At the optB88-vdW//rev-vdW-DF2 level, cyclo[CCCHCHCH]* -> CCHCHCHC* on Al/Ni-terminated NiAl(110) (remark: the same calculation in rev-vdW-DF2 missed its lab check) shows an activation barrier from the adsorbed reactant of 0.70 eV.
According to HISS, one extra H2O molecule (intact or dissociated into two OH groups) in a-InGaZnO4 (cooling rate 270 K/ps) (at a site beside a void where it rests at charge 0 as two hydroxyls, with O bonded to Ga at 2.04 Å, In at 2.15 Å, In at 2.27 Å, and O bonded to Zn at 2.00 Å, In at 2.22 Å, In at 2.35 Å, Fermi level at the conduction band minimum, against water vapour) (remark: a learned potential made the glass; not checked against measurements, and a related check on crystals missed; without dispersion; one site in one model) has a formation energy (charge 0) of -1.47 eV.
At the transition-state theory on r2SCAN+rVV10 level, the reaction Ru(tmm)(CO)3 → Ru(tmm)(CO)2* + CO (Ru(tmm)(CO)3 = tricarbonyl(trimethylenemethane)ruthenium) at a full inhibitor layer of butylphosphonic acid (bound by BuPO3H2 + OH* → PC4H10O3* + H2O; 3.4 per nm²) on amorphous TiO2 with 4.1 OH per nm² (1.46 nm² cell, gas at 10 Pa) (remark: not checked against measurements; one patch of a glass that a learned potential made; with estimated vibrations) shows a log10 of the prefactor of the reaction from the adsorbed state in s⁻¹ (250 °C) of 12.7 and a log10 of the rate constant of the reaction from the adsorbed state in s⁻¹ (250 °C) of -11.2.
At the rev-vdW-DF2//r2SCAN+rVV10 level, the reaction O-H* + RuO4 → O-RuO3(OH)* at a full inhibitor layer of benzotriazole (bound by benzotriazole + OH* → C6H4N3* + H2O; 2.1 per nm²) on OH-terminated amorphous SiO2 (4.1 OH nm⁻²) (supercell area of 1.45 nm²) (remark: not checked against measurements; one patch of a glass that a learned potential made; the slab has a lower form) shows a transition-state energy (relative to the separated reactants) of 0.98 eV, an activation barrier (from the adsorbed state) of 1.49 eV, a shift of the transition-state energy by the inhibitor (inhibited less uninhibited surface, each at its best site) of 0.27 eV and a reaction energy (from the separated reactants to the adsorbed products) of 0.80 eV.
At the DD-RSH-CAM level, a barium dopant on an aluminum site (BaAl) in alpha-Al2O3 (R-3c, #167) (remark: a charge may not be stable; a lower state may be missing; the host's gap may be too wide; this method missed its lab check) shows a transition level above valence band (+3/+2) of 0.16 eV and a transition level below conduction band (+3/+2) of 9.82 eV.
According to RPBE-D3//r2SCAN+rVV10, SiH3(NMe2) adsorbed on hydroxylated wurtzite ZnO(10-10), with 3.0 terminal OH, 3.0 bridging OH and 3.0 H2O per nm² (coverage 0.75 per nm², reacted: SiC2H10N (with H from the surface, on O)) (remark: not checked against measurements; other products may be lower) has a reactive adsorption energy from the gas (negative if exothermic) of -0.72 eV.
At the ωB97M-V//ωB97X-D3(BJ) level, dissociative electron attachment to gas-phase CHCl2Br yielding Cl⁻ and CHClBr (remark: not checked against measurements) shows a thermochemical threshold energy at 0 K of -0.40 eV.
According to r2SCAN-D4//ωB97X-D3(BJ), gaseous RhOCl⁺ (doublet, cation of: chlorooxorhodium) (remark: a ground state's spin is unsure) has an electronic energy of the quartet relative to the doublet of -0.08 eV.
According to r2SCAN+rVV10, the etch step *TaBr3 + *Br → TaBr4(g) (the Ta is an adatom, and takes Br from the terrace) on Ta(110) with 3.3 Br per nm² on its terrace (1.23 nm² cell) (remark: the open-shell product is less sure) has a zero-point correction to the reaction energy (to the separated products) of -0.03 eV.
At the DFT-PBEsol level, the band of the wag of NH2 bonded to Hf and Si (one mode per cell) at the reacting site after the step N-H* + Hf(NMe2)4 → N-Hf(NMe2)3* + HNMe2 on NH2/NH-terminated β-Si3N4(0001) (6.0 NH2 nm⁻², 6.0 NH nm⁻²) (simulation cell of 1.5 nm²) (remark: not checked against measurements; the product may have lower forms) shows an infrared intensity (per cell, field normal to the surface) of 20 km/mol.
According to DD-PBE0 on HSE06 geometries, a nitrogen–boron defect pair (N_i–B_Ga) in wurtzite GaN (P6_3mc, #186) (charge +2, spin 1/2, about Cs symmetry, nucleus: Ga with 4 N at 1.91 to 1.94 Å, 4.05 Å from the atom with the most spin) (remark: the isotropic part lacks core polarization) has an isotropic ⁶⁹Ga hyperfine coupling a of 17.5 MHz and an axial ⁶⁹Ga hyperfine coupling b (A∥ = a + 2b) of 2.03 MHz.
At the scalar-relativistic r2SCAN level, an isolated Ca⁰–Cs⁰ atom pair (lowest unrestricted SCF solution located) shows an expectation value of S² (1.2 Å apart) of 3.80, an expectation value of S² (1.3 Å apart) of 3.76, an expectation value of S² (1.4 Å apart) of 3.76, an expectation value of S² (1.5 Å apart) of 0.76, an expectation value of S² (1.6 Å apart) of 0.76 and an expectation value of S² (1.8 Å apart) of 0.81.
According to ωB97M-V//PBE0-D3(BJ), the gas-phase reaction BHI2 → BI2 + H (remark: not checked against measurements) has a bond dissociation enthalpy at 298 K of 430.2 kJ/mol, a Gibbs energy of reaction at 298 K and 1 bar of 395 kJ/mol, a Gibbs energy of reaction at 500 K and 1 bar of 371 kJ/mol and a Gibbs energy of reaction at 700 K and 1 bar of 346 kJ/mol.
According to rev-vdW-DF2, the surface reaction MoF5(ads) + Zn(ads) → MoF4(ads) + ZnF(ads) on Mo(110) (remark: this method puts whole depositions too far uphill) has a reaction energy (each species adsorbed separately) of -0.31 eV.
At the ωB97M-V/SMD//B3LYP-D4 level, the aqueous oxidation of the Si-Si bond of Si(OH)-Si at a corner of a ten-atom cage cut from silicon and capped with H, as on a (111) face (a cluster model of silicon) by H2O2 (explicit solvation by 3 extra waters, 1 molar etchant, oxidation in more than one elementary step) (remark: this method missed its lab check; in ωB97M-V/SMD it lies below a neighboring minimum, so is no barrier from that side) shows a Gibbs energy of the first transition state relative to the separated reactants (Si-O forms and H transfer, 25 °C) of 80.7 kJ/mol.
According to rev-vdW-DF2, atomic H adlayer on Al/Rh-terminated RhAl(110) (A = 1.01 nm²) (remark: not checked against measurements) has a mean formation energy per adsorbate (15.8 per nm², against H2(g)) of -0.26 eV, a mean formation energy per adsorbate (17.8 per nm², against H2(g)) of -0.17 eV, a mean formation energy per adsorbate (21.8 per nm², against H2(g)) of -0.04 eV and a mean formation energy per adsorbate (23.7 per nm², against H2(g)) of 0.01 eV.
At the RPA@PBEsol//r2SCAN+rVV10 level, the reaction HF(g) → HF(surface, split or whole) on initially adsorbate-free monoclinic HfO2(001) (restructured, HF uptake of 5.7 molecules nm⁻²) (cell area 1.05 nm²) (remark: not checked against measurements; a rebuilt layer, which a real surface needn't reach) shows a mean reaction energy (from zero up to this coverage) of -2.04 eV.
At the DFT-PBEsol level, the band of the C-H stretch of CH3 bonded to N (the 4th highest in wavenumber of 5 such; 2 modes per cell) at the reacting site after the step Hf(NMe2)4 → Hf(NMe2)3* + NMe2* on bare Ru(0001) (1.0 nm² cell) (remark: not checked against measurements; the product may have lower forms) shows an infrared intensity (per cell, field normal to the surface) of 2.6 km/mol.
According to rev-vdW-DF2, the reaction COH* → OH* + C* on Ni/Si-terminated NiSi(010) (axes b < a < c) has a C-O distance in the transition state (breaking bond) of 1.79 Å, a magnitude of the transition state's imaginary frequency (rigid slab) of 240 cm-1, a net Bader charge on the adsorbate in the transition state of -1.66 e and a zero-point correction to the forward barrier of -0.06 eV.
At the DFT-PBEsol level, the rock-salt TiN Σ17 (530)[001] symmetric tilt grain boundary (remark: not checked against measurements) shows a work of separation of 2.34 J/m².
According to rev-vdW-DF2, SiH2CH3 adsorbed on Ni(111) (remark: this method missed its lab check) has a formation energy (against CH4(g), SiH4(g) and H2(g)) of -1.60 eV.
At the RPBE level, Cl impurity at the Σ5 (310)[001] symmetric tilt grain boundary in face-centered cubic Cu (1 solute atom per 0.81 nm²) (remark: only its sign in r2SCAN was checked against measurements) shows a Rice-Wang change in the work of separation per solute atom (negative if embrittling) (solute left where the cleavage finds it) of -2.44 eV.
According to r2SCAN+rVV10, h-BN-like Al0.83Sc0.17N with 16.7% Ga substitution on the cation sublattice, layers constrained to be planar (0 GPa, Al32Sc8Ga8N48 quasirandom supercell, single configuration) has an effective coordination number of N of 4.5 and a mean bond length of N of 1.984 Å.
According to LAK on r2SCAN geometries, an O atom (bonded to 4 In at 2.16 to 2.22 Å) in a-In–Ga–Zn–O with cation ratio In:Ga:Zn = 10:1:1 (melt-quench model no. 4, without defects) (remark: such values missed their lab check; a learned potential made the glass) has a quadrupole coupling C_Q of ¹⁷O of 2.15 MHz.